HF on the 2×1 Ge(100) surface, each dimer half OH- and half H-terminated, with the OH ends all on one side of the row, associative (non-dissociative) adsorption at 0.78 nm⁻² by ωB97M-V//r²SCAN+rVV10 (remark: not checked against measurements) → adsorption energy E_ads (negative = exothermic) -0.74 eV
Sn(NMe2)4 adsorbed on amorphous HfO2 with 6.7 OH per nm², associative (non-dissociative) adsorption at 0.84 nm⁻² by RPBE-D3//r²SCAN+rVV10 (remark: not checked against measurements; one small patch, and a learned potential made the glass; at best metastable, as a reacted form is lower in r2SCAN+rVV10; a bond of the surface opens) → adsorption energy E_ads (negative = exothermic) -1.56 eV
HCl on the clean W-terminated WC(0001) surface, associative (non-dissociative) adsorption at 1.14 nm⁻² by rev-vdW-DF2 (remark: the same calculation in r2SCAN+rVV10 missed its lab check; at best metastable, as a reacted form is lower in r2SCAN+rVV10) → adsorption energy E_ads (negative = exothermic) -0.37 eV
Al(2,4-pentanedionato)(CH3)2 adsorbed on the (10-11) face of Ru, acac: acetylacetonate by r²SCAN+rVV10//rev-vdW-DF2 (remark: the same calculation in rev-vdW-DF2 missed its lab check) → E_ads (negative if bound) -3.60 eV, reaction energy to form it from solid aluminum and gaseous CH4, H2O and H2 1.77 eV
SiMe3(NMe2) adsorbed on amorphous SiO2 with 4.1 Si-CH3 per nm², coverage 0.69 per nm², intact by HSE06-D3//r²SCAN+rVV10 (remark: not checked against measurements; one small patch, and a learned potential made the glass) → adsorption energy E_ads (negative = exothermic) -0.72 eV
adsorbed WO2F2 on Si-terminated tetragonal WSi2(112) by r²SCAN+rVV10//rev-vdW-DF2 (remark: the same calculation in rev-vdW-DF2 missed its lab check) → E_ads (negative if bound) -3.47 eV, reaction energy to form it from solid tungsten and gaseous HF, H2O and H2 -4.01 eV
OH adsorbed on β-Si3N4(0001) with 6.0 OH and 6.0 NH per nm², coverage 0.67 per nm², intact by r²SCAN+rVV10 (remark: not checked against measurements; a self-trapped state could be lower; the gap nearly closes, so it's sensitive to the cell and method; the surface is metastable, as it has a lower form; at best metastable, as a reacted form is lower in r2SCAN+rVV10) → adsorption energy E_ads (negative = exothermic) -1.04 eV
adsorbed SiHBr3 on Si-terminated tetragonal MoSi2(112) by optB88-vdW//rev-vdW-DF2 (remark: the same calculation in rev-vdW-DF2 missed its lab check) → E_ads (negative if bound) -0.62 eV, E_form (ref. HBr(g), SiH4(g), H2(g)) -2.98 eV
EtCOOH adsorbed on hydroxylated anatase TiO2(001), with 4.7 terminal OH per nm², associative (non-dissociative) adsorption at 0.78 nm⁻² by r²SCAN+rVV10 (remark: not checked against measurements; the real surface's reconstruction is left out) → adsorption energy E_ads (negative = exothermic) -0.94 eV
Pt(MeCp)Me3 adsorbed on amorphous InGaZnO4 with 6.9 OH per nm², coverage 0.86 per nm², intact by RPBE-D3//r²SCAN+rVV10 (remark: not checked against measurements; one small patch, and a learned potential made the glass; the surface is metastable, as it has a lower form) → adsorption energy E_ads (negative = exothermic) -0.95 eV
aniline inhibitor adsorbed on uncovered Rh(111), associative (non-dissociative) adsorption at 1.01 nm⁻² by vdW-DF2 (remark: the same calculation in r2SCAN+rVV10 missed its lab check) → adsorption energy E_ads (negative = exothermic) -1.01 eV
AlH(CH3)2* on Al-terminated RuAl(100) by r²SCAN+rVV10//rev-vdW-DF2 (remark: the same calculation in rev-vdW-DF2 missed its lab check) → E_ads (negative if bound) -2.23 eV, ΔEf (vs. Al(s), CH4(g), H2(g)) -0.28 eV
CH3 adsorbed on C49 TiSi2(021) with Si termination (a < c < b setting) by optB88-vdW//rev-vdW-DF2 (remark: the same calculation in rev-vdW-DF2 missed its lab check) → E_ads (negative if bound) -2.64 eV, energy of formation from CH4(g) and H2(g) -0.23 eV
Si2H6 adsorbed on Si(110)-(1×1)-H with monolayer H termination of the top Si atoms, associative (non-dissociative) adsorption at 0.80 nm⁻² by HSE06-D3//r²SCAN+rVV10 (remark: not checked against measurements) → adsorption energy E_ads (negative = exothermic) -0.34 eV
MgCp2 adsorbed on bare Co(0001), associative (non-dissociative) adsorption at 1.19 nm⁻² by rev-vdW-DF2 (remark: the same calculation in r2SCAN+rVV10 missed its lab check; partly dissociated, with a bond stretched by over 18%; at best metastable, as a reacted form is lower in r2SCAN+rVV10) → adsorption energy E_ads (negative = exothermic) -1.42 eV
SiMe3(NMe2) adsorbed on Si0.5Ge0.5(100)-(2×1), with one H on each dimer atom, coverage 0.82 per nm², intact by RPA+rSE@PBEsol//r²SCAN+rVV10 (remark: not checked against measurements; one random arrangement of the alloy) → adsorption energy E_ads (negative = exothermic) -0.46 eV